{"compound": "Nb4Rh4Ga2BiSb", "space_group": "I-4", "method": "PET-MAD-S 1.6 (machine-learned potential)", "ΔH_f [eV atom⁻¹]": -0.48}
{"compound": "LuNi4Au", "space_group": "F-43m", "method": "HSE", "ΔH_f [eV atom⁻¹]": -0.31}
{"compound": "ScZrAl4", "space_group": "F-43m", "method": "HSE", "ΔH_f [eV atom⁻¹]": -0.57}
{"compound": "CsK2Br3", "space_group": "I4/mmm", "method": "rev-vdW-DF2", "ΔH_f [eV atom⁻¹]": -1.98}
{"compound": "TiTaSi", "space_group": "P4/nmm", "method": "DFT-LDA", "remark": "doubtful: it includes the strain energy of another functional's geometry", "ΔH_f [eV atom⁻¹]": -0.54}
{"compound": "ScYSe3", "space_group": "P21/m", "method": "HSE", "ΔH_f [eV atom⁻¹]": -2.01}
{"compound": "CdHg3Te4", "space_group": "I-42m", "method": "MS2", "remark": "doubtful: it includes the strain energy of another functional's geometry", "ΔH_f [eV atom⁻¹]": -0.22}
{"compound": "Ba2HfO4", "space_group": "Pbam", "method": "r2SCAN+rVV10", "ΔH_f [eV atom⁻¹]": -3.35}
{"compound": "Cd2Hg2ZnTe5", "space_group": "R3m", "method": "GGA-PBEsol", "ΔH_f [eV atom⁻¹]": -0.28}
{"compound": "Hf8CN", "space_group": "Fm-3m", "method": "GGA-PBEsol", "ΔH_f [eV atom⁻¹]": -0.52}
{"compound": "Rb2NaNbSe4", "space_group": "I-42m", "method": "MS1", "ΔH_f [eV atom⁻¹]": -1.13}
{"compound": "BaTlO6I", "space_group": "P312", "method": "r²SCAN", "ΔH_f [eV atom⁻¹]": -1.23}